Simulation summary

Compound & Space group & System & Theory & Remark & Energy cost of forming a single kink [meV] & Estimated mean kink–kink distance for noninteracting thermal kinks at T = 25 °C [nm] & Estimated mean kink–kink distance for noninteracting thermal kinks at T = 200 °C [nm] & Estimated mean kink–kink distance for noninteracting thermal kinks at T = 400 °C [nm] \\
\hline
Cu & #225 & kink in a densely packed, square-faceted step of type A on the (111) facet, using the kinked (15 13 23) surface without reconstruction, kink separation 11.4 Å, terraces of width 8.3 Å & LDA on rescaled PBEsol geometries & the same calculation in r2SCAN+rVV10 missed its lab check; not converged with the slab's thickness or the k-mesh & 161 & 66 & 6.8 & 2.3 \\